SCAN gives quartz (O2Si) in P3121 (remark: doubtful: it includes the strain energy of another functional's geometry) an energy relative to the rutile structure of -115.7 meV/atom. rigid-ion Morse (force field) gives GeO2 in I41/amd an energy relative to the rutile structure of 30.57 meV/atom. BLYP gives rutile O2Sn in P42/mnm (Pnnm starting model) an energy relative to the rutile structure of 0.000 meV/atom.